First-principles data

Crystal & Space group & System & Theory & Remark & Ionization energy [eV] \\
\hline
Ni3TlO6 & C2/m & (010)-oriented surface, 12.7 Å film & DFT (r2SCAN) & doubtful & 5.55 \\
ScSH & P-6m2 & (11-20) surface, 3.5 Å film & DFT (PBEsol) & - & 5.95 \\
NbLiO2 & R3m & (11-20)-oriented surface, 10.1 Å film & r2SCAN+D3(BJ) & - & 3.11 \\
AcHO2 & P21 & (100) surface, 12.7 Å film & optB86b-vdW & - & 4.63 \\
ZrSn2SSe5 & Cm & sheet, 1 layer & HSE06+D3 & - & 6.53 \\
UNCl & P4/nmm & (100)-oriented surface, 7.6 Å film & DFT (r2SCAN) & - & 3.37 \\
Bi3ScO6 & P2_1/c & (010)-oriented surface, 6.2 Å film & r2SCAN+rVV10 & - & 5.68 \\
MnNaRb2H6 & P-3m1 & (11-20)-oriented surface, 11.9 Å film & HISS & - & 4.08 \\
GeSi6C & R3m & (11-20)-oriented surface, 3.7 Å film & hybrid DFT (HSE06) & - & 5.39 \\
Ga2InTe3 & - & 2D sheet & r2SCAN-L & - & 5.14 \\
Zn2MgSe2Te & Imm2 & (100)-oriented surface, 6.2 Å film & HISS & - & 6.50 \\
UB2O6 & C2/c & 2D sheet, 1 layer & r2SCAN+D4 & - & 8.24 \\